Zn4Cu5 (space group I4/mmm) by r2SCAN meta-GGA -> mean Bader basin volume (Cu) 12.3 Å³, mean Bader basin volume (Zn) 12.6 Å³
OsNaH2Br8 (space group C2/m) by r2SCAN+rVV10 -> mean Bader basin volume (Na) 9.5 Å³, mean Bader basin volume (Os) 14.8 Å³, mean Bader basin volume (H) 4.9 Å³, mean Bader basin volume (Br) 35.6 Å³
Ti3Co4In (space group R-3m) by r2SCAN meta-GGA -> mean Bader basin volume (Ti) 9.8 Å³, mean Bader basin volume (Co) 15.7 Å³, mean Bader basin volume (In) 16.9 Å³
NpO5As (space group C2/c) by r2SCAN meta-GGA -> mean Bader basin volume (Np) 15.5 Å³, mean Bader basin volume (As) 7.9 Å³, mean Bader basin volume (O) 17.7 Å³
Ce5Si3 (space group P63/mcm) by r2SCAN meta-GGA -> mean Bader basin volume (Ce) 24.8 Å³, mean Bader basin volume (Si) 31.6 Å³
Sr3In4Al2 (space group Cm) by r2SCAN meta-GGA -> mean Bader basin volume (Sr) 21.3 Å³, mean Bader basin volume (In) 34.5 Å³, mean Bader basin volume (Al) 26.0 Å³
Al3Pd2Ca2 (space group C2/m) by r2SCAN meta-GGA -> mean Bader basin volume (Ca) 14.8 Å³, mean Bader basin volume (Pd) 33.0 Å³, mean Bader basin volume (Al) 15.8 Å³
TaZrSr2O6 (space group C2/m) by r2SCAN meta-GGA -> mean Bader basin volume (Sr) 16.5 Å³, mean Bader basin volume (Zr) 10.4 Å³, mean Bader basin volume (Ta) 9.5 Å³, mean Bader basin volume (O) 13.7 Å³
MgPt4CuAl2 (space group R-3m) by r2SCAN meta-GGA -> mean Bader basin volume (Mg) 4.7 Å³, mean Bader basin volume (Pt) 22.2 Å³, mean Bader basin volume (Cu) 10.2 Å³, mean Bader basin volume (Al) 5.1 Å³
LaCa3P3 (space group P213) by r2SCAN meta-GGA -> mean Bader basin volume (Ca) 14.3 Å³, mean Bader basin volume (La) 22.6 Å³, mean Bader basin volume (P) 35.8 Å³
PaMnSr2O6 (space group I4/mmm) by r2SCAN+U -> mean Bader basin volume (Sr) 17.7 Å³, mean Bader basin volume (Mn) 7.6 Å³, mean Bader basin volume (Pa) 14.8 Å³, mean Bader basin volume (O) 14.2 Å³
RbPb2CeCl8 (space group P2/m) by r2SCAN+U -> mean Bader basin volume (Rb) 27.8 Å³, mean Bader basin volume (Pb) 25.6 Å³, mean Bader basin volume (Ce) 20.4 Å³, mean Bader basin volume (Cl) 36.5 Å³